{"formula": "clean Si(001)-(2×1) apart from the reaction site", "case": "reaction SiH2CH3* → SiH2* + CH3* (decomposition of an adsorbed fragment; the group's CH3 moves to a surface Si atom that is bonded to its site, and its Si atom bonds to a surface Si atom that is bonded to its site) at neighbouring atoms of two dimers in one row (Si-SiH2CH3 and Si-H), surface cell area 2.36 nm²", "xc": "transition-state theory on rev-vdW-DF2//r²SCAN+rVV10", "remark": "r2SCAN+rVV10 missed its lab check on barriers; a bare dimer is flat rather than buckled in some state", "log₁₀ of the first-order rate constant for barrier crossing at 400 °C, in s⁻¹": 4.5, "log₁₀ of the first-order rate constant for barrier crossing at 600 °C, in s⁻¹": 6.1, "log₁₀ of the first-order rate constant for barrier crossing at 800 °C, in s⁻¹": 7.2, "log₁₀ of the first-order rate constant for barrier crossing at 1000 °C, in s⁻¹": 7.9}
{"formula": "α-cristobalite SiO2(101) with 4.9 F per nm²", "case": "etch step (*O)2SiF2 + HF(g) + H2O(g) → (*O)SiF3 + *OH + H2O(g) (HF breaking the Si-O back bond, with H2O as the proton's relay; once the site has reacted with 1 HF), 1.63 nm² cell", "xc": "transition-state theory on RPBE//r²SCAN+rVV10", "remark": "r2SCAN+rVV10 missed its lab check on barriers", "log10 of the rate coefficient in s⁻¹ for crossing the activation barrier from the adsorbed state, 25 °C": -5.1}